According to DFT-r2SCAN, Ba₂Au₃Ga₄Bi in P4̄m2 has a mean Bader basin volume (Ba) of 26.3 Å³, a mean Bader basin volume (Au) of 28.2 Å³, a mean Bader basin volume (Ga) of 18.7 Å³ and a mean Bader basin volume (Bi) of 29.6 Å³. According to DFT-r2SCAN, Er₄PdGa₁₂ in Im3̄m has a mean Bader basin volume (Er) of 16.0 Å³, a mean Bader basin volume (Pd) of 20.4 Å³ and a mean Bader basin volume (Ga) of 18.7 Å³. At the DFT-r2SCAN level, Ca₂ScIrO₆ in C2/m shows a mean Bader basin volume (Ca) of 11.9 Å³, a mean Bader basin volume (Sc) of 8.1 Å³, a mean Bader basin volume (Ir) of 11.0 Å³ and a mean Bader basin volume (O) of 12.8 Å³. At the DFT-r2SCAN level, Bi₂CrS₄ in C2/m shows a mean Bader basin volume (Bi) of 23.0 Å³, a mean Bader basin volume (Cr) of 11.6 Å³ and a mean Bader basin volume (S) of 26.7 Å³. At the r2SCAN+rVV10 level, PtAsBr in P4₂/mmc shows a mean Bader basin volume (Pt) of 19.5 Å³, a mean Bader basin volume (As) of 19.8 Å³ and a mean Bader basin volume (Br) of 33.9 Å³. At the DFT-r2SCAN level, Ca₂Zn₃Al₅ in Ibam shows a mean Bader basin volume (Ca) of 14.5 Å³, a mean Bader basin volume (Zn) of 25.6 Å³ and a mean Bader basin volume (Al) of 17.7 Å³. According to DFT-r2SCAN, LaSi2P6 in Cmc21 has a mean Bader basin volume (La) of 22.1 Å³, a mean Bader basin volume (Si) of 8.7 Å³ and a mean Bader basin volume (P) of 24.9 Å³. According to r2SCAN+U+rVV10, LiNiCl₄ in P1̄ has a mean Bader basin volume (Li) of 3.4 Å³, a mean Bader basin volume (Ni) of 9.3 Å³ and a mean Bader basin volume (Cl) of 26.3 Å³. According to DFT-r2SCAN, La₆Fe₂Zn in Immm has a mean Bader basin volume (La) of 30.1 Å³, a mean Bader basin volume (Fe) of 24.4 Å³ and a mean Bader basin volume (Zn) of 34.5 Å³. According to r2SCAN+rVV10, TaC₁₀N₂H₁₀Cl₄ in C2/m has a mean Bader basin volume (N) of 12.4 Å³, a mean Bader basin volume (H) of 6.0 Å³, a mean Bader basin volume (Ta) of 11.6 Å³, a mean Bader basin volume (C) of 10.5 Å³ and a mean Bader basin volume (Cl) of 30.7 Å³. According to DFT-r2SCAN, Ag₃Au₄Zn₂ in C2/m has a mean Bader basin volume (Ag) of 16.0 Å³, a mean Bader basin volume (Au) of 19.4 Å³ and a mean Bader basin volume (Zn) of 12.2 Å³. According to r2SCAN+rVV10, LiTl₂SbS₄ in I4̄ has a mean Bader basin volume (Li) of 3.7 Å³, a mean Bader basin volume (Tl) of 31.4 Å³, a mean Bader basin volume (Sb) of 18.4 Å³ and a mean Bader basin volume (S) of 31.6 Å³. According to DFT-r2SCAN, Sc4P3S in Pm-3m has a mean Bader basin volume (Sc) of 10.5 Å³, a mean Bader basin volume (P) of 27.0 Å³ and a mean Bader basin volume (S) of 24.7 Å³. According to DFT-r2SCAN, BaPd2F6 in I4/mmm has a mean Bader basin volume (Ba) of 23.9 Å³, a mean Bader basin volume (Pd) of 14.3 Å³ and a mean Bader basin volume (F) of 14.4 Å³. At the DFT-r2SCAN level, Rh3In2Sb in Cmcm shows a mean Bader basin volume (Rh) of 19.6 Å³, a mean Bader basin volume (In) of 18.4 Å³ and a mean Bader basin volume (Sb) of 19.1 Å³. According to DFT-r2SCAN, La4Pt3Ga16 in P4/mmm has a mean Bader basin volume (La) of 21.2 Å³, a mean Bader basin volume (Pt) of 24.0 Å³ and a mean Bader basin volume (Ga) of 18.5 Å³.